Calculations on substitutional titanium on the indium site (TiIn) (site 2 of 5) in In<sub>5</sub>GaN<sub>6</sub> in P3m1 (1 of 15 replaced) with r²SCAN yield a lattice parameter a of 3.479 Å, a lattice parameter c of 16.96 Å, a ⟨d⟩ from the doped site to its 4 NNs of 1.949 Å and a lattice volume change on a per-atom basis of -0.847 %.
With rev-vdW-DF2, we obtain for PdSeS in P2<sub>1</sub>/c a lattice parameter a of 5.740 Å, a b of 7.560 Å and a lattice parameter c of 5.652 Å.
With GGA-PBE, we obtain for a 2D sheet of ordered SnSe<sub>0.5</sub>S<sub>1.5</sub> a lattice parameter a of 7.484 Å and a thickness between the outermost atoms of 3.286 Å.
In experiments on Cu (Fm-3m), a = 3.6 Å (fcc, 293 K) and the density is 8960 kg/m³ (at STP). With DFT-LDA, we obtain for fcc Cu a lattice parameter a of 3.516 Å, a calculated density of 9.712 g/cm³, an avg. NN distance r<sub>NN</sub> of 2.486 Å and a shortest nearest-neighbor distance of 2.486 Å.
Calculations on substitutional mercury on the gallium site (HgGa) (site 2 of 4) in Ga<sub>2</sub>AlN<sub>2</sub>P in Cm (Hg doping level: 12.5%) with r²SCAN yield a lattice parameter a of 17.67 Å, a b of 3.380 Å, a lattice parameter c of 5.719 Å, a ⟨d⟩ from the doped site to its 4 NNs of 2.310 Å and a lattice volume change on a per-atom basis of 2.352 %.
With GGA-PBEsol, we obtain for Na substituting for Mg (site 3 of 3) in Mg5ZnO6 in Cmmm (1 in 20) a lattice parameter a of 4.224 Å, a b of 12.74 Å, a lattice parameter c of 4.213 Å, a ⟨d⟩ from the doped site to its 6 NNs of 2.225 Å and a lattice volume change on a per-atom basis of 0.466 %.
Calculations on RuCoPd2Si8 in P2/m with DFT-LDA yield a lattice parameter a of 6.866 Å, a b of 3.866 Å and a lattice parameter c of 6.919 Å.
Calculations on HfZr<sub>2</sub>N<sub>3</sub> in P-3m1 with DFT-LDA yield a lattice parameter a of 3.185 Å, a lattice parameter c of 7.824 Å, a calculated density of 9.732 g/cm³, an avg. NN distance r<sub>NN</sub> of 2.240 Å and a shortest nearest-neighbor distance of 2.225 Å.